First-principles data

Ga1 N1, Al-Ca pair (Al_Ga–Ca_Ga), q = -1 | DFT (r2SCAN) | Bader partial charge q on one gallium atom lying 4.8 Å from the defect center 1.61 e
N3 Nb4 in I4/mmm, no. 139, migration of the Ga interstitial | DFT (r2SCAN) | Bader charge on Ga in the most stable configuration -0.85 e | Ga magnetic moment in the lowest-energy configuration 0 μB | relaxation volume in the lowest-energy state 14.0 Å³ | shortest Ga-Nb distance in the lowest-energy state 2.37 angstrom
N6 Ta5 in P6_3/mcm, no. 193, migration of the Ga interstitial | DFT (r2SCAN) | Bader charge on Ga in the most stable configuration 1.67 e | Ga magnetic moment in the lowest-energy configuration 0 μB | relaxation volume in the lowest-energy state 5.6 Å³ | shortest Ga-N distance in the lowest-energy state 2.09 angstrom
zinc-blende GaAs in F-43m, interstitial Pt, charge 0 | DFT (r2SCAN) | q_Bader(Ga) averaged over 3 atoms 2.5 Å from the defect center 0.68 e | q_Bader(As) averaged over 3 atoms 2.5 Å from the defect center -0.57 e | Bader partial charge q on one arsenic atom lying 3.6 Å from the defect center -0.65 e | Bader partial charge q on one gallium atom lying 3.6 Å from the defect center 0.68 e | q_Bader(Ga) averaged over 3 atoms 3.7 Å from the defect center 0.67 e | q_Bader(As) averaged over 3 atoms 3.7 Å from the defect center -0.65 e